crystal, case, functional, remark, quadrupole coupling C_Q of ¹⁷O [MHz]
non-crystalline InGaZnO4, "O atom (bonded to 1 In, 1 Ga and 2 Zn at 1.77 to 2.38 Å), defect-free, quenched sample 8", r²SCAN with semicore states, such values missed their lab check; a learned potential made the glass, -3.31